formula, system, method, remark, result
gas-phase dissociation Co(CO)(NO)(SMe2)⁺ → Co(NO)(SMe2)⁺ + CO, -, ωB97M-V//ωB97X-D3(BJ), not checked against measurements; far from the other functionals; spin-contaminated; a ground state's spin is unsure, fragmentation energy at 0 K 0.87 eV
antipolar orthorhombic (Pbca) ZrO2 with C on 6.25% of the cation sites, "stress-free, one quasi-random Zr30C2O64 cell", r2SCAN+rVV10, not checked against measurements, shortest axis of the pseudocubic unit cell 5.048 Å; intermediate pseudo-cubic cell parameter 5.091 Å; longest pseudocubic lattice constant 5.248 Å